First-principles data

Task: estimate the AM05+SOC result for L12 Ni3Cr (+2% [001] uniaxial strain, lateral dimensions fixed).
Answer: density of states N(E) averaged over approximately EF ± 0.2 eV 1.246 states/eV per atom, largest single-site spin moment (m_max) 2.184 μ_B and largest single-atom μ_orb (magnitude) 0.017 μ_B

Q: What does HSE12 give for Ni2Te (Cmcm) (+1.5% biaxial strain in the (010) plane)?
A: The density of states N(E) averaged over approximately EF ± 0.2 eV is 0.383 states/eV per atom.

Task: estimate the r²SCAN result for Ge3Si2C (P3m1) (+0.8% biaxial strain in the (11-20) plane).
Answer: density of states N(E) averaged over approximately EF ± 0.2 eV 0.062 states/eV per atom, elastic strain energy 1.574 meV per atom and half-trace of the in-plane stress tensor (compression negative) 1.706 GPa

Task: estimate the HSE06 result for V5Co (P4/mmm).
Answer: density of states N(E) averaged over approximately EF ± 0.2 eV 0.708 states/eV per atom

Task: estimate the r2SCAN+SOC result for NiAgV6 (Pm-3).
Answer: density of states N(E) averaged over approximately EF ± 0.2 eV 1.499 states/eV per atom

Q: What does r²SCAN give for Hf3CuN4 (Pm-3m)?
A: The density of states N(E) averaged over approximately EF ± 0.2 eV is 0.279 states/eV per atom.

Task: estimate the r2SCAN+SOC result for Au2YSi2 (I4/mmm) (sheared by +4.5% between the [110] and [001] axes).
Answer: density of states N(E) averaged over approximately EF ± 0.2 eV 0.230 states/eV per atom, elastic strain energy 7.694 meV per atom and shear stress τ 2.970 GPa

Task: estimate the HSE06 result for CaMgAu2 (P4/mmm) (+1.2% shear strain between [100] and [001]).
Answer: density of states N(E) averaged over approximately EF ± 0.2 eV 0.357 states/eV per atom, average band velocity magnitude at EF 8.761 10⁵ m/s, elastic strain energy 0.243 meV per atom and shear stress τ 0.291 GPa

Task: estimate the MS-PBEl result for ZnNb2 (I4/mmm).
Answer: density of states N(E) averaged over approximately EF ± 0.2 eV 0.841 states/eV per atom and average band velocity magnitude at EF 2.931 10⁵ m/s

Task: estimate the PBEsol+D3(BJ) result for CuCaO2 (P4/mmm) (+2% uniaxial strain parallel to [100]).
Answer: density of states N(E) averaged over approximately EF ± 0.2 eV 0.180 states/eV per atom and average band velocity magnitude at EF 6.589 10⁵ m/s

Q: What does HSE06 give for RhCo4 (I4/m) ((001) plane strained biaxially by +2%, remaining dimensions unchanged)?
A: The density of states N(E) averaged over approximately EF ± 0.2 eV is 0.503 states/eV per atom, the spin polarisation of the electronic states near the Fermi level is -53.25 %, the largest single-site spin moment (m_max) is 2.121 μ_B, the elastic strain energy is 9.305 meV per atom and the half-trace of the in-plane stress tensor (compression negative) is 5.656 GPa.

Task: estimate the HSE06 result for Ag2B (Pnnm) (in the Pt2B lattice).
Answer: density of states N(E) averaged over approximately EF ± 0.2 eV 0.433 states/eV per atom